Within r²SCAN ΔSCF, an oxygen–hydrogen defect pair (O(i)–H(i)) in cubic Y2O3 (Ia-3) (charge -1, atom: Y with 1 H at 2.12 Å and 7 O at 2.28 to 2.42 Å, 2.1 Å from the defect) (remark: such values missed their lab check, which had only other elements) is found to have an Y 3d XPS chemical shift vs. the equivalent site in the defect-free crystal of -0.21 eV, an Y 3d core-level binding energy shift relative to the average over Y sites in the perfect crystal of -0.24 eV, an Y 3d BE shift due to initial-state effects, relative to the same lattice site in the pristine bulk of -0.17 eV and a screening contribution to the Y 3d binding-energy shift with respect to the corresponding site in the pristine crystal of -0.04 eV.